First-principles data

formula & space group & case & functional & result \\
\hline
tetragonal Ta$_{2}$Nb & I4/mmm, tetragonal & - & DFT (PBEsol) & electronic density of states near the Fermi level (within about 0.2 eV) 1.386 states/eV per atom; average Fermi velocity 4.894 10⁵ m/s; Voigt–Reuss–Hill shear modulus 62.46 GPa; Young's modulus (Voigt–Reuss–Hill average) 169.8 GPa; elastic modulus C$_{11}$ 288.2 GPa; elastic modulus C$_{12}$ 151.3 GPa \\
Ca2BiBr & R-3m & +2% uniaxial strain along [0001] & hybrid DFT (HSE06) & computed direct gap E$_{g}$,dir 1.115 eV; E$_{strained}$ − E$_{unstrained}$ 1.136 meV per atom; longitudinal stress in uniaxial tension (+) or compression (−) 0.551 GPa \\